Computed values

crystal, theory, result
CoCl2 adsorbed on Co/Si-terminated CoSi2(110), rev-vdW-DF2, smallest bond length between Co of the adsorbate and Si of the surface 2.18 Å; shortest bond from adsorbate Co to surface Co 2.46 Å; smallest bond length between Cl of the adsorbate and Co of the surface 2.33 Å; Co-Cl bond length of the adsorbed species 2.15 Å
CoH(PF3)2 adsorbed on Co/Si-terminated CoSi(100), rev-vdW-DF2, smallest bond length between Co of the adsorbate and Si of the surface 2.25 Å; shortest bond from adsorbate Co to surface Co 2.64 Å; smallest bond length between H of the adsorbate and Co of the surface 1.68 Å; longest Co-P bond length in the adsorbate 2.08 Å; longest F-P bond length in the adsorbate 1.61 Å; Co-H bond length of the adsorbed species 1.66 Å